Simulation summary

When ScLiSe₂ (R3m, #160) is calculated with PBEsol, the C44 is -3.74 GPa.
When InGa₂N₃ (P3m1, #156) (constrained to the InAl₂N₃ lattice) is calculated with r2SCAN, the lowest Γ-point phonon frequency excluding acoustic modes (imaginary reported as negative) is 51.96 1/cm.